Simulation summary

In2 Mg3 Se6 [#146] by MPB, on r²SCAN+rVV10 with the gap of HSE06 -> least pitch of two waveguides at 1550 nm 1819 nm
Ba2 Cu2 S3 [#12] by MPB, on r²SCAN with the gap of HSE06 -> least pitch of two waveguides at 1550 nm 1677 nm
chalcopyrite BeSnAs2 [#122] by MPB, on r²SCAN with the gap of HSE06 -> least pitch of two waveguides at 1550 nm 1012 nm
SiC4N4H10 [#4] by MPB, on r²SCAN with the gap of HSE06 -> least pitch of two waveguides at 1550 nm 5708 nm
Mg2ZnAs2 [P3m1] by MPB, on r²SCAN with the gap of HSE06 -> least pitch of two waveguides at 1550 nm 1047 nm
zinc-blende cadmium sulfide [#216] by MPB, on r²SCAN with the gap of HSE06 -> least pitch of two waveguides at 1550 nm 1875 nm
Al1 Se3 Y1 [#6] by MPB, on r²SCAN with the gap of HSE06 -> least pitch of two waveguides at 1550 nm 1714 nm
Ag2 Ga1 In1 Se4 [#82] by MPB, on r²SCAN with the gap of HSE06 -> least pitch of two waveguides at 1550 nm 1400 nm
Ge1 Pt1 Se1 [#29] by MPB, on r²SCAN+rVV10 with the gap of HSE06 -> least pitch of two waveguides at 1550 nm 733 nm
Be2 Mg1 P2 [#164] by MPB, on r²SCAN with the gap of HSE06 -> least pitch of two waveguides at 1550 nm 1239 nm
ordered Ga0.75Al0.25P [#121] by MPB, on r²SCAN with the gap of HSE06 -> least pitch of two waveguides at 1550 nm 1261 nm
Ga2 Ge1 Se1 [#122], gap: own, wavelength: 1550, height: 310 by MPB, on r²SCAN with the gap of HSEsol -> least pitch of two waveguides at 1550 nm 993 nm
Ga4 Sb2 Sn1 Te1 [#121], gap: HSE06, wavelength: 1550, height: 310 by MPB, on r²SCAN with the gap of HSE06 -> least pitch of two waveguides at 1550 nm 857 nm
Ag2 Al1 B1 Se4 [#82] by MPB, on r²SCAN+rVV10 with the gap of HSE06 -> least pitch of two waveguides at 1550 nm 1488 nm
GeAsSe [Pnna] by MPB, on r²SCAN+rVV10 with the gap of HSE06 -> least pitch of two waveguides at 1550 nm 1190 nm
Bi2InTaO7 [Imma], gap: HSE06, wavelength: 1550, height: 310 by MPB, on r²SCAN with the gap of HSE06 -> least pitch of two waveguides at 1550 nm 1753 nm